According to r2SCAN+rVV10, Cu1 In2 K1 S4 (space group I-42m, #121) has a shear modulus μ of 9.1 GPa and an E of 25.8 GPa.